First-principles data

Crystal	Symmetry	Case	Functional	Result	lab value
magnesium monoxide (MgO)	P63mc, No. 186	-	r²SCAN	enthalpy of formation -2.84 eV atom⁻¹	MgO (Fm-3m): formation enthalpy = -601.7 kJ/mol, or -3.1181 eV/atom (298 K, coarse-crystalline)
CaMgAl4	F-43m	Y substituting for Ca, 1 in 8	r²SCAN	a-axis lattice constant 7.807 Å; ⟨d⟩ from the doped site to its 16 NNs 3.237 Å; atomic volume change ΔΩ/Ω_0 -0.294 %	-
YCo4Sn6(001) slab	I-42m, No. 121	film 13.9 angstroms in thickness	LDA	density of states within about 0.2 eV of the Fermi energy 0.649 states/eV per atom	-
K2NaH3Cl6	C2/m, No. 12	-	PET-OMAD-S (machine-learned potential)	enthalpy of formation -1.27 eV atom⁻¹	-
Cu9GaAl2	P4/mmm, No. 123	Pb replacing Al (PbAl), on 1 of 8 sublattice sites	r²SCAN	substitution energy 2.27 eV	-
Sr2Au4AgGa3	C222, No. 21	Zn replacing Ga (ZnGa) (4-fold site), on 1 of 9 sublattice sites	PET-OMat-S (machine-learned potential)	substitution energy 0.12 eV	-
CrIr	Cmmm	(100) surface, 8.6 Å film	r²SCAN+rVV10	theoretical energy band gap 0.00 eV	-
In6N2AsPSb2	Cm, No. 8	-	HSE06	enthalpy of formation 0.14 eV atom⁻¹	-
RbScIn2Cl6	R3, No. 146	neutral vacancy on the In sublattice (VIn) (site 2 of 2), periodic cell with 30 atoms	r²SCAN	total spin moment per cell 1 μ_B; maximum local spin moment 0.413 μ_B	-
Zr5Sb3P	P63/mcm, No. 193	neutral vacancy on the P sublattice (VP), periodic cell with 36 atoms	r²SCAN	average displacement of first-nearest-neighbor atoms away from the defect site -0.019 Å; maximum change in position of a host atom 0.176 Å	-
Mo2SeTe3	Cm	sheet, 1 layer	HISS	theoretical energy band gap 1.62 eV	-
Zr3In2Al	P4/mmm, No. 123	-	r²SCAN	a-axis lattice constant 3.102 Å; c 13.12 Å	-
Sc2SiBr2	C2/m, No. 12	-	rev-vdW-DF2	density of states within about 0.4 eV of the Fermi energy 0.262 states/eV per atom	-
CaVB4	P6/mmm, No. 191	-	vdW-DF-cx	theoretical energy band gap 0.00 eV	-
Cr2Mn	-	(0001) film, about 12 Å thick ({111} on the underlying cubic axes), with V for the outermost Cr	HISS	theoretical energy band gap 0.00 eV	-
Nb2Mo(100) slab	I4/mmm, No. 139	film 8.0 angstroms in thickness	r²SCAN	workfunction 3.71 eV	-